{"compound": "diamond cubic silicon", "system": "substitutional iron dopant, charge 0, spin 2, about Cs symmetry, nucleus: Fe with 4 Si at 2.39 to 2.44 Å, part of the defect and with the most spin", "method": "HSE06", "remark": "transition-metal guests' couplings missed their lab check; the orbital term is left out, and may be large", "isotropic ⁵⁷Fe hyperfine coupling a [MHz]": -6.09, "axial ⁵⁷Fe hyperfine coupling b (A∥ = a + 2b) [MHz]": -1.17}